- reaction MoCl5(g) + 5 Zn(C2H5)2(g) → Mo(s) + 5 Zn(C2H5)Cl(g) + 5 C2H4(g) + 5/2 H2(g): CCSD(T) with measured sublimation enthalpies Δ_rH(298 K) -2.21 eV
- reaction Ru(C2H5)Cp(CO)2(g) + 8 O2(g) → Ru(s) + 9 CO2(g) + 5 H2(g): ωB97M-V with measured sublimation enthalpies (remark: this method missed its lab check) Δ_rH(298 K) -33.98 eV
- reaction 4/3 Al(N(CH3)2)3(g) + 1/2 [RhCl(CO)2]2(g) → RhAl(s) + 1/3 AlCl3(g) + 4 CH3NCH2(g) + 2 CO(g) + 2 H2(g): CCSD(T) with measured sublimation enthalpies and rev-vdW-DF2's formation energy of the solid Δ_rH(298 K) 3.14 eV
- reaction Ru(Me-amd)2(CO)2(g) + 1/2 Si2H6(g) → RuSi(s) + 2 CH3NCCH2(g) + 2 HCN(g) + 2 CO(g) + 9/2 H2(g), Me-amd: N,N'-dimethylacetamidinate: ωB97M-V with measured sublimation enthalpies and rev-vdW-DF2's formation energy of the solid (remark: this method missed its lab check) Δ_rH(298 K) 5.37 eV